{"compound": "SnGe3", "space_group": "P-4m2, No. 115", "method": "r2SCAN+rVV10", "daylight transmittance at a film thickness of 10 nm [%]": 29, "−ε_1/ε_2 at 1550 nm": 0.00, "reflectance at 1550 nm [%]": 41, "ΔR between polarizations at 1550 nm [points]": 0}
{"compound": "Hg5Te4Se", "space_group": "R3m, No. 160", "method": "r2SCAN+rVV10", "daylight transmittance at a film thickness of 10 nm [%]": 37, "−ε_1/ε_2 at 633 nm": 0.00, "reflectance at 633 nm [%]": 40, "ΔR between polarizations at 633 nm [points]": 1, "redness minus yellowness (a* − b*)": -6.2}
{"compound": "V3Te4", "space_group": "C2/m, No. 12", "method": "r2SCAN+rVV10", "daylight transmittance at a film thickness of 10 nm [%]": 37, "−ε_1/ε_2 at 633 nm": 0.00, "reflectance at 633 nm [%]": 38, "ΔR between polarizations at 633 nm [points]": 5, "average interband ε_2 from 800 to 2500 nm": 11.6, "mean absorption cross section per unit volume of a small sphere in water at wavelengths from 700 to 1350 nm [μm² per μm³]": 4.8}
{"compound": "SrSb3O6", "space_group": "R-3", "method": "DFT (r2SCAN)", "daylight transmittance at a film thickness of 10 nm [%]": 92, "−ε_1/ε_2 at 633 nm": 0.00, "reflectance at 633 nm [%]": 11, "ΔR between polarizations at 633 nm [points]": 12}
{"compound": "stannite Cu2ZnGeTe4", "method": "r2SCAN+rVV10", "daylight transmittance at a film thickness of 10 nm [%]": 51, "−ε_1/ε_2 at 633 nm": 0.00, "reflectance at 633 nm [%]": 29, "ΔR between polarizations at 633 nm [points]": 0, "redness minus yellowness (a* − b*)": -0.5}
{"compound": "MgTa2N3", "space_group": "P63/mcm, No. 193", "method": "DFT (r2SCAN)", "daylight transmittance at a film thickness of 10 nm [%]": 27, "−ε_1/ε_2 at 633 nm": 0.00, "reflectance at 633 nm [%]": 46, "ΔR between polarizations at 633 nm [points]": 5, "average interband ε_2 from 800 to 2500 nm": 4.92, "mean absorption cross section per unit volume of a small sphere in water at wavelengths from 700 to 1350 nm [μm² per μm³]": 1.8}
{"compound": "V2AlB6", "space_group": "P6/mmm, No. 191", "method": "DFT (r2SCAN)", "daylight transmittance at a film thickness of 10 nm [%]": 19, "reflectance at 633 nm [%]": 52, "ΔR between polarizations at 633 nm [points]": 16, "average interband ε_2 from 800 to 2500 nm": 38.4, "mean absorption cross section per unit volume of a small sphere in water at wavelengths from 700 to 1350 nm [μm² per μm³]": 5.7, "mean absorption cross section per unit volume of a small sphere in water at wavelengths from 400 to 700 nm [μm² per μm³]": 15.5}
{"compound": "Ca8Fe3N8", "space_group": "C2/m", "method": "DFT (r2SCAN)", "daylight transmittance at a film thickness of 10 nm [%]": 69, "−ε_1/ε_2 at 633 nm": 0.00, "reflectance at 633 nm [%]": 20, "ΔR between polarizations at 633 nm [points]": 6, "average interband ε_2 from 800 to 2500 nm": 4.5, "mean absorption cross section per unit volume of a small sphere in water at wavelengths from 700 to 1350 nm [μm² per μm³]": 5.1}
{"compound": "Hg5Se4S", "space_group": "R3m, No. 160", "method": "r2SCAN+rVV10", "daylight transmittance at a film thickness of 10 nm [%]": 47, "−ε_1/ε_2 at 1064 nm": 0.00, "reflectance at 1064 nm [%]": 29, "ΔR between polarizations at 1064 nm [points]": 0}
{"compound": "TiSe5", "space_group": "Cmcm, No. 63", "method": "DFT (r2SCAN)", "daylight transmittance at a film thickness of 10 nm [%]": 40, "−ε_1/ε_2 at 633 nm": 0.12, "reflectance at 633 nm [%]": 51, "ΔR between polarizations at 633 nm [points]": 33, "average interband ε_2 from 800 to 2500 nm": 25.8, "mean absorption cross section per unit volume of a small sphere in water at wavelengths from 700 to 1350 nm [μm² per μm³]": 2.9}
{"compound": "La4Ir2Se", "space_group": "R-3m, No. 166", "method": "DFT (r2SCAN)", "daylight transmittance at a film thickness of 10 nm [%]": 52, "−ε_1/ε_2 at 633 nm": 0.00, "reflectance at 633 nm [%]": 34, "ΔR between polarizations at 633 nm [points]": 2}
{"compound": "Sc2CO", "space_group": "R-3m, No. 166", "method": "DFT (r2SCAN)", "daylight transmittance at a film thickness of 10 nm [%]": 44, "−ε_1/ε_2 at 633 nm": 0.00, "reflectance at 633 nm [%]": 33, "ΔR between polarizations at 633 nm [points]": 3, "average interband ε_2 from 800 to 2500 nm": 6.8, "mean absorption cross section per unit volume of a small sphere in water at wavelengths from 700 to 1350 nm [μm² per μm³]": 4.0}
{"compound": "Y4In2O", "space_group": "I4/mmm, No. 139", "method": "DFT (r2SCAN)", "daylight transmittance at a film thickness of 10 nm [%]": 39, "−ε_1/ε_2 at 633 nm": 0.15, "reflectance at 633 nm [%]": 51, "ΔR between polarizations at 633 nm [points]": 5, "average interband ε_2 from 800 to 2500 nm": 31.2, "mean absorption cross section per unit volume of a small sphere in water at wavelengths from 700 to 1350 nm [μm² per μm³]": 5.7}
{"compound": "Bi10Se3", "space_group": "R-3m, No. 166", "method": "DFT (r2SCAN)", "daylight transmittance at a film thickness of 10 nm [%]": 11, "−ε_1/ε_2 at 633 nm": 0.00, "reflectance at 633 nm [%]": 57, "ΔR between polarizations at 633 nm [points]": 7, "average interband ε_2 from 800 to 2500 nm": 27.0, "mean absorption cross section per unit volume of a small sphere in water at wavelengths from 700 to 1350 nm [μm² per μm³]": 3.0}
{"compound": "Bi2Ga2Se5", "space_group": "P-3m1, No. 164", "method": "r2SCAN+rVV10", "daylight transmittance at a film thickness of 10 nm [%]": 15, "−ε_1/ε_2 at 1550 nm": 0.00, "reflectance at 1550 nm [%]": 45, "ΔR between polarizations at 1550 nm [points]": 0}